DFT results

Mg and Ta co-doped wurtzite AlN (16.7% and 8.33% of cation sites, respectively) ((0001) film, +1% epitaxial strain, one Al36Mg8Ta4N48 SQS supercell) was studied in r²SCAN (remark: the same calculation in r2SCAN+rVV10 missed its lab check), where its electromechanical coupling kt² equals 14.2 %.
wurtzite-structure AlN with an overall cation-site Sc fraction of 50% and the dopants placed only in every other basal plane (unstrained Al24Sc24N48 supercell) was studied in GGA-PBEsol (remark: the same calculation in r2SCAN+rVV10 missed its lab check; functionals disagree widely), where its electromechanical coupling kt² equals 19.4 %.
Ca and Hf co-doped wurtzite GaN (4.17% and 4.17% of cation sites, respectively) (fully relaxed, single Ga44Ca2Hf2N48 SQS) was studied in LDA (remark: not checked against measurements), where its electromechanical coupling kt² equals 2.9 %.
Within r2SCAN+rVV10, wz-AlN with a cation-site Gd concentration of 8.33% ((0001) film, -2% epitaxial strain, one Al44Gd4N48 SQS supercell) (remark: this method missed its lab check) is found to have an electromechanical coupling kt² of 4.3 %.
wz-ZnO with a cation-site Ca concentration of 8.33% (fully relaxed, single Zn44Ca4O48 SQS) was studied in HSE (remark: not checked against measurements), where its electromechanical coupling kt² equals 10.1 %.
Within r²SCAN, Zn and Mo co-doped wurtzite GaN (6.25% and 2.08% of cation sites, respectively) (fully relaxed, single Ga44Zn3MoN48 SQS) (remark: not checked against measurements) is found to have an electromechanical coupling kt² of 1.2 %.
wz-GaN with a cation-site La concentration of 33.3% ((0001) film, +2% epitaxial strain, one Ga32La16N48 SQS supercell) was studied in GGA-PBEsol (remark: not checked against measurements; functionals disagree widely), where its electromechanical coupling kt² equals 8.7 %.
wurtzite AlN with Sc on 16.7% of the cation sites ((0001) film at -2% biaxial strain, one quasi-random Al40Sc8N48 cell) was studied in LDA (remark: the same calculation in r2SCAN+rVV10 missed its lab check), where its electromechanical coupling kt² equals 7.6 %.
wurtzite GaN with Sc on 16.7% of the cation sites ((0001) film at -2% biaxial strain, one quasi-random Ga40Sc8N48 cell) was studied in GGA-PBEsol (remark: not checked against measurements), where its electromechanical coupling kt² equals 1.5 %.
Within r2SCAN+rVV10, wz-AlN with a cation-site Sc concentration of 41.7% ((0001) film, -2% epitaxial strain, one Al28Sc20N48 SQS supercell) (remark: this method missed its lab check) is found to have an electromechanical coupling kt² of 14.0 %.
wurtzite GaN with Ca on 33.3% of the cation sites and Ta on 16.7% of the cation sites (stress-free, one quasi-random Ga24Ca16Ta8N48 cell) was studied in HSE (remark: not checked against measurements; functionals disagree widely), where its electromechanical coupling kt² equals 0.2 %.
Within r2SCAN+rVV10, Zn and Zr co-doped wurtzite GaN (16.7% and 16.7% of cation sites, respectively) ((0001) film, +2% epitaxial strain, one Ga32Zn8Zr8N48 SQS supercell) (remark: not checked against measurements) is found to have an electromechanical coupling kt² of 12.9 %.